trigonal TiCe2O6 (P-3m1)
functional: SevenNet-l3i5 (machine-learned potential)
elastic constant C44: 104.8 GPa
Poisson's ratio (Hill): 0.332
vL (polycrystal): 6.558 km/s
transverse acoustic velocity vT in polycrystalline form: 3.286 km/s
Debye temperature (elastic): 476.5 K